Simulation summary

compound  space group  system  functional  remark  result
BiSbSe3  -  two-dimensional structure  HSEsol  -  calculated bandgap 1.00 eV
MoO12Te3  Im-3m, no. 229  -  PBE  -  calculated minimum direct energy gap 0.472 eV
W3MoSe8  Imm2  -1% biaxial strain in the (001) plane  PBE+D3(BJ)  -  maximum distance from Se to its first-shell neighbors 2.538 Å; out-of-plane strain normal to (001) 0.267 %
S3SeVW  P3m1, no. 156  -  r2SCAN  -  magnetic moment per atom 0.16 μB/atom
AsBaCdF  P4/nmm, no. 129  on the lattice of BaCdPF  PBEsol  doubtful  average electronic part of the relative permittivity 8.395; long-wavelength refractive index n∞ averaged over polarisation directions 2.897
Ag4Cr3LiO8  R-3m, no. 166  -  r2SCAN  -  max. atomic spin moment ms 2.870 Bohr magnetons
AlGaIn2OS5  Cm, no. 8  -2.4% uniaxial strain along [010]  PBEsol  -  ΔE vs. the undeformed cell 4.393 meV atom⁻¹; uniaxial stress σ (positive in tension) -3.081 GPa
Bi3SbY4  Pm-3m, no. 221  +1.5% shear strain between [110] and [001]  PBE  -  lowest q = 0 optical phonon frequency ν_opt (minus sign if imaginary) 48.01 cm^-1
MoReS8W2  P3m1, no. 156  -  GFN1-xTB (tight binding)  doubtful: it relaxed to a cell whose proportions differ from the given one's by over 8%  lowest q = 0 optical phonon frequency ν_opt (minus sign if imaginary) 12.82 cm^-1
CoFe7  P-6m2, no. 187  at 4 GPa  r2SCAN  -  average DOS within approximately ±0.2 eV of the Fermi level 1.202 states/eV per atom
AgAl2Mn  P4/mmm, no. 123  -  PBE  -  E_f -0.18 eV/atom
O6Pb2SnTi  P4mm, no. 99  -  PBE  -  ρ 7.636 g/cm3; ⟨dNN⟩ 2.059 Å; a-axis lattice constant 3.876 Å; unit-cell edge length c 9.801 Å; shortest interatomic distance involving Pb 2.509 Å
BrTa2  C2/m, no. 12  -  SevenNet-l3i5 (machine-learned potential)  -  E_f 0.08 eV/atom
laffittite (AgAsHgS3)  -  -1% biaxial strain in the (001) plane  PBE  -  electron effective mass m* 0.58 m0
NbSe3TeW  P3m1, no. 156  +0.75% biaxial strain in the (0001) plane  PBE+D3(BJ)  -  mean atomic volume 21.7 Å³/atom
CeTe  Fm-3m, no. 225  -  PBEsol  without LO-TO splitting  top zone-centre optical mode 167 cm^-1